First-principles data

We ran r²SCAN+rVV10 on the (100) surface of SrSnGeO5 (C2/c) and found that its CBM depth below vacuum (semi-local functional) is 3.78 eV and its ionization potential (semilocal DFT) is 7.11 eV.
When PtGaGe (F-43m) is calculated with DFT (r2SCAN), the average volume per atom is 17.7 Å³/atom.
When Hf2ZnN (hafnium zinc nitride) (P63/mmc) is calculated with DFT (r2SCAN), the average volume per atom is 15.5 Å³/atom.
We ran DFT (r2SCAN) on Er3NiAl3Ge2 (erbium nickel aluminum germanide) (P-62m) and found that its current spin polarisation (positive for majority spin) is 0.00 %, its minimum plasma energy ħω_p over all directions is 2.85 eV, its max. eigenvalue of the ωp tensor is 3.38 eV, its bulk resistivity times mean free path, ρ0λ is 23.1 10⁻¹⁶ Ω m², its resistivity times electron mean free path along the axis where the product is smallest is 20.4 10⁻¹⁶ Ω m² and its product of bulk resistivity and mean free path along the least favourable axis is 31.4 10⁻¹⁶ Ω m².